BaGe7As3P9 (space group P1, no. 1); SCAN+rVV10 (remark: doubtful: it includes the strain energy of another functional's geometry); formation energy from the elements -0.2 eV per atom
LiCl2 (space group P-1, no. 2); r2SCAN meta-GGA (remark: doubtful: it relaxed to a cell whose proportions differ from the given one's by over 8%); formation energy from the elements -1.4 eV per atom
Sb2STe2 (space group Pm, no. 6), 2D sheet, 1-layer slab; r²SCAN+D3(BJ); formation energy from the elements -0.1 eV per atom
Ti12Al6C5N (space group P-31m, no. 162); vdW-DF-cx (remark: doubtful: it includes the strain energy of another functional's geometry); formation energy from the elements -0.9 eV per atom
PtSSe (space group Cm, no. 8); BEEF-vdW; formation energy from the elements -0.4 eV per atom
Ba2RhNi (space group R3m, no. 160); BEEF-vdW (remark: doubtful: it includes the strain energy of another functional's geometry); formation energy from the elements -0.2 eV per atom
Fe3Pt2Ni (space group P4/mmm); r2SCAN meta-GGA; formation energy from the elements -0.2 eV per atom
LiAgPbMnCl6 (space group R3, no. 146); r2SCAN meta-GGA; formation energy from the elements -1.4 eV per atom
ordered Zn2PBr0.5Cl0.5 (space group I-4, no. 82); SevenNet-0 (machine-learned potential); formation energy from the elements -0.5 eV per atom
Hf3Co2Cu2Au (space group Ama2); TM (remark: doubtful: it includes the strain energy of another functional's geometry); formation energy from the elements -0.3 eV per atom
Co2AlSi (space group P4/mmm, no. 123); PET-OMat-S (machine-learned potential); formation energy from the elements -0.6 eV per atom
LuInTeSe (space group Cm, no. 8); r2SCAN meta-GGA; formation energy from the elements -1.2 eV per atom
FeCo5Pt6 (space group P4/mmm, no. 123); MACE-MPA-0 (machine-learned potential); formation energy from the elements -0.1 eV per atom
barium platinate (BaPtO3) (space group C2/m, no. 12); MACE-MPA-0+D3(BJ) (machine-learned potential); formation energy from the elements -1.7 eV per atom
Pd2NiTe6 (space group P-31m); vdW-DF-cx (remark: doubtful: it includes the strain energy of another functional's geometry); formation energy from the elements -0.3 eV per atom
V3GaN (space group Cmcm, no. 63); r2SCAN meta-GGA; formation energy from the elements -0.8 eV per atom
Hf4NiAl (space group P4/mcc, no. 124); DFT (PBEsol); formation energy from the elements -0.3 eV per atom
In8Se3S (space group Cm); PET-MAD-S 1.6 (machine-learned potential); formation energy from the elements -0.4 eV per atom
Mg4ZnSe5 (space group R3m); r2SCAN meta-GGA; formation energy from the elements -1.3 eV per atom
In2SiO5 (space group P-1, no. 2); HSE06 hybrid DFT (remark: doubtful: it includes the strain energy of another functional's geometry); formation energy from the elements -2.1 eV per atom
Mo5Cr3N8 (space group P3m1); r2SCAN meta-GGA; formation energy from the elements -0.5 eV per atom
WCuAl (space group P3112, no. 151); r²SCAN-L (remark: doubtful: it includes the strain energy of another functional's geometry); formation energy from the elements 0.2 eV per atom
NiAg3Cu2Al8 (space group Pm); SevenNet-0 (machine-learned potential) (remark: doubtful: it relaxed to a cell whose proportions differ from the given one's by over 8%); formation energy from the elements -0.1 eV per atom
HfTi2C2N (space group I4mm); optB88-vdW (remark: doubtful: it includes the strain energy of another functional's geometry); formation energy from the elements -1.4 eV per atom